[DFT-HSE06] Y₂Pd₃AgAl₄ intermetallic (P-4m2): density of electronic states g(E) within roughly 0.4 eV on either side of the Fermi level = 0.492 states/eV per atom